According to HSE06, Li4CuAsBrCl in Imm2 has a calculated smallest direct gap of 1.998 eV.
According to r²SCAN, HfTi2GeO8 in Pmmm has a calculated band gap of 1.79 eV.